Simulation summary

With optB88-vdW//rev-vdW-DF2, we obtain for a TiSi(1 0 0) slab (Pnma) (outer planes as cut: Si/Ti/Ti/Si at depths of 0.0/0.9/1.8/2.7 Å, axes: 6.5 × 3.6 × 5.0 Å) (remark: not checked against measurements) a specific surface energy of 2.62 J/m2.
Calculations on an IrSi(1 1 1) slab (Pnma) (outer planes as cut: Si/Ir/Si2/Ir at depths of 0.0/0.2/0.3/0.5 Å, axes: 5.6 × 3.3 × 6.3 Å) with RPBE//rev-vdW-DF2 (remark: not checked against measurements) yield a specific surface energy (at mid-range chemical potentials) of 1.49 J/m2.
With r2SCAN on r2SCAN+rVV10 geometries, we obtain for an unsupported 12-cation-layer Hf<sub>0.5</sub>Zr<sub>0.5</sub>O<sub>2</sub> (110) slab cleaved from the monoclinic P21/c phase (Hf and Zr in alternate planes, bare) (remark: not checked against measurements) a specific surface energy (mean of both faces) of 1.58 J/m2, a ΔE vs. bulk monoclinic (P21/c) of 313.9 meV per cation, an energy of the parent bulk crystal relative to the bulk monoclinic (P21/c) phase of 0.3 meV per cation and an absolute difference in E<sub>vac</sub> between the top and bottom surfaces of 0.11 eV.
Calculations on a free-standing ZrO<sub>2</sub> slab (parent phase: polar orthorhombic Pca21, orientation: (101), cation layers: 8) (polar axis c, at +3% biaxial strain, with 1 × (OH⁻ added on the positive face and H⁺ added on the negative face) per 39 Å² cell) with PBEsol on r2SCAN+rVV10 geometries (remark: not checked against measurements) yield a specific surface energy (mean of both faces, relative to the equally strained crystal and free H2O at 0 K) of 1.10 J/m2, an energy relative to the bulk monoclinic (P21/c) phase without strain and free H2O at 0 K of 457.3 meV per cation, a parent-crystal energy at the film's strain, referenced to the bulk monoclinic P21/c phase at zero strain of 120.7 meV per cation and an adsorption energy ΔE<sub>ads</sub> of H<sub>2</sub>O on the bare slab, normalized per pair of surface charges added (negative if stabilizing) of -2.038 eV.